{"compound": "C4H8Cl3MnN", "space_group": "Cmc2_1", "method": "r2SCAN+rVV10", "net spin moment [μB per atom]": 0.0}